Computed values

Q: What does DFT (PBEsol) give for ZnAuMo in #99?
A: The compression modulus is 181 GPa.

Task: estimate the DFT (PBEsol) result for Ga2ZnSc3 in #123.
Answer: compression modulus 85 GPa